First-principles data

compound, space group, case, theory, result
LaAg3Al, I4mm, "Ge at the Al position, 1 out of 5", r²SCAN+SOC, density of states within about 0.4 eV of the Fermi level 0.601 states/eV per atom
HfTi5Te18, P1, -, HSE12s, density of states within about 0.4 eV of the Fermi level 0.281 states/eV per atom
TiMo7, R-3m, -, r²SCAN+rVV10, density of states within about 0.4 eV of the Fermi level 0.502 states/eV per atom
Ni5InTe, P4/mmm, -, LDA, density of states within about 0.4 eV of the Fermi level 0.640 states/eV per atom
Rh2CuSi, Fm-3m, "Ni at the Cu position, 1 out of 8", PBEsol, density of states within about 0.4 eV of the Fermi level 0.554 states/eV per atom; spin polarisation near the Fermi level -5.94 %; net spin moment of the cell 0.711 μB; largest spin moment on one atom 0.365 μB
Sn2GeSi, Pm, -, HSE06, density of states within about 0.4 eV of the Fermi level 0.043 states/eV per atom
Sc3ZnO, Pm-3m, "N at the O position, 1 out of 7", HSE06, density of states within about 0.4 eV of the Fermi level 0.342 states/eV per atom
Fe10Si, C2/m, -, HSE12, density of states within about 0.4 eV of the Fermi level 0.370 states/eV per atom; spin polarisation near the Fermi level -42.19 %; largest spin moment on one atom 3.056 μB